Computed values

1. surface reaction SiCl3OC(CH3)(CHC(CH3)(O))(ads) → acac(ads) + SiCl3(ads) on MnP-type RhSi(011) with Si termination (lattice parameters b < a < c), acac: acetylacetonate: rev-vdW-DF2 (remark: this method missed its lab check) energy of the activated complex relative to the reactant in the gas phase -0.49 eV
2. sapphire (Al2O3), lithium substitutional on aluminum, q = -2: PBEsol minimum principal value of the onsite force-constant tensor Φii of the lithium atom 4.1 eV/Å², on-site force constant of Li along the intermediate principal axis 6.5 eV/Å², largest eigenvalue of the on-site force-constant matrix of Li 6.5 eV/Å²
3. reactant complex of the gas-phase ligand exchange MoH2Cp2 + Al(CH3)3 → MoH(CH3)Cp2 + AlH(CH3)2, singlet state: PW6B95-D3(BJ)//ωB97X-D3(BJ) (remark: not checked against measurements) H_rel (298 K, separated reactants as zero) -78.2 kJ mol⁻¹
4. wz-Ga0.75Sc0.25N with a cation-site Al concentration of 25%, fully relaxed Ga24Sc12Al12N48 supercell, one special quasi-random structure: HSE06 (remark: not checked against measurements) lattice constant a 3.256 Å, unit-cell parameter c 5.134 Å
5. the reaction Al(CH3CH(CH2)CH3)2(Cp)* → Al(CH3CH(CH2)CH3)(Cp)* + CH3CH(CH2)CH3* on Al-terminated γ-TiAl(110): harmonic transition-state theory on rev-vdW-DF2 (remark: this method missed its lab check on barriers; the saddle has no imaginary mode on a rigid slab) base-10 logarithm of the forward reaction rate constant in s⁻¹ at 200 °C 12.2, base-10 logarithm of the forward reaction rate constant in s⁻¹ at 300 °C 12.3, base-10 logarithm of the forward reaction rate constant in s⁻¹ at 400 °C 12.3, log10 of the backward rate constant in site⁻¹ s⁻¹ at 300 °C and unit coverages 5.8, log10 of the probability of reaction per surface impingement from the gas at 300 °C -0.3
6. bare Ru(0001) surface, reaction HfCp2Cl2 → Hf(C5H5)2Cl* + Cl* (HfCp2Cl2 = dichlorobis(cyclopentadienyl)hafnium) at a full inhibitor layer of aniline (bound by aniline → C6H6N* + ½ H2; 1.9 per nm²), less one molecule per cell,, supercell area of 1.57 nm²: rev-vdW-DF2//r²SCAN+rVV10 (remark: not checked against measurements; an unconfirmed saddle) ETS relative to the separated reactants -1.26 eV, energy barrier with respect to the adsorbed state 0.04 eV, change in transition-state energy on inhibition, inhibited minus uninhibited, most favourable site on each surface 0.46 eV
7. adsorbate cyclo[CCHCHCHCH] on a HfN(100) slab with Hf and N both in the terminating layer: rev-vdW-DF2 (remark: the program warned about an electronic state) net atoms-in-molecules (AIM) charge of the adsorbate -1.19 e, work function change upon adsorption at one adsorbate per 1.03 nm² 0.58 eV, highest unscaled harmonic adsorbate frequency ω_max 3093 cm⁻¹
8. gas-phase dissociative electron attachment e⁻ + RhCp(C2H4)(CO) → RhCp(C2H4)⁻ + CO: PBE0-D3(BJ)//ωB97X-D3(BJ) (remark: not checked against measurements) 0 K thermochemical threshold energy 1.23 eV